| compound | space group | method | result |
|---|---|---|---|
| Al<sub>5</sub>BaPd<sub>2</sub> | Immm, orthorhombic | r²SCAN | V/N 19.9 Å³ per atom |
| CuNaTe | P4/nmm, tetragonal | HSE06+D3 | calculated bandgap energy 1.97 eV |